r2SCAN run on MgTa6O16 (Pm) finished: density ρ = 8.43 g/cm^3, energy relative to the most stable decomposition products = 44 meV per atom, cohesive energy of the solid = 7.19 eV per atom
r2SCAN run on Cs2AgVSe2S2 (Fdd2) finished: density ρ = 4.08 g/cm^3, energy relative to the most stable decomposition products = 17 meV per atom, cohesive energy of the solid = 3.58 eV per atom
r2SCAN run on TmAl2Ge2 (P4/nmm) finished: density ρ = 6.14 g/cm^3, energy relative to the most stable decomposition products = 274 meV per atom, N(E_F) = 0.32 per eV per atom
r2SCAN run on V2CSb (R-3m) finished: density ρ = 7.09 g/cm^3, energy relative to the most stable decomposition products = 93 meV per atom, cohesive energy of the solid = 5.24 eV per atom, N(E_F) = 0.37 per eV per atom
r2SCAN+U run on Mg3Ge3V2O12 (C2/c) finished: density ρ = 4.48 g/cm^3, energy relative to the most stable decomposition products = 62 meV per atom
r2SCAN+rVV10 run on Mo2Te3S (P63/mmc) finished: density ρ = 6.99 g/cm^3, energy relative to the most stable decomposition products = 17 meV per atom, cohesive energy of the solid = 4.23 eV per atom
r2SCAN+rVV10 run on Y6C5 (P-3m1) finished: density ρ = 4.44 g/cm^3, energy relative to the most stable decomposition products = 94 meV per atom, cohesive energy of the solid = 6.24 eV per atom
r2SCAN+rVV10 run on CrS2 (P-3m1) finished: density ρ = 3.73 g/cm^3, energy relative to the most stable decomposition products = 120 meV per atom, cohesive energy of the solid = 4.06 eV per atom, N(E_F) = 0.52 per eV per atom
r2SCAN run on KW4N6 (P-6m2) finished: density ρ = 10.21 g/cm^3, energy relative to the most stable decomposition products = 51 meV per atom, cohesive energy of the solid = 6.10 eV per atom, N(E_F) = 0.24 per eV per atom
r2SCAN run on Ta2WS6 (P63/mcm) finished: density ρ = 6.86 g/cm^3, energy relative to the most stable decomposition products = 18 meV per atom, cohesive energy of the solid = 5.71 eV per atom, N(E_F) = 0.51 per eV per atom
PBEsol run on NiAs-type PtSn (P63/mmc) finished: density ρ = 13.01 g/cm^3, energy relative to the most stable decomposition products = -77 meV per atom, N(E_F) = 0.36 per eV per atom [experiment: density 13.18 g/cm³ (niggliite, nickeline group)]
r2SCAN run on Co2Ni (P-3m1) finished: density ρ = 9.20 g/cm^3, energy relative to the most stable decomposition products = 39 meV per atom, cohesive energy of the solid = 4.69 eV per atom, N(E_F) = 0.82 per eV per atom